r²SCAN gives LiLa$_2$Ni$_4$Ge$_3$ (P$\bar{4}$m2, #115) a net moment of 0.00 μB/atom. r²SCAN gives Mn$_2$CoB$_2$ (P4/mbm, #127) (elements: metals) an energy of the cheapest swap of two unlike atoms of 1.46 eV.